Simulation summary

With r2SCAN, we obtain for diffusion of the pair of substitutional Al and a vacancy on Si sites along the Σ11 (113)[1-10] symmetric tilt grain boundary in fluorite CoSi2 (remark: not checked against measurements) a segregation energy from the same defect in bulk CoSi2 (negative if bound) of -2.40 eV.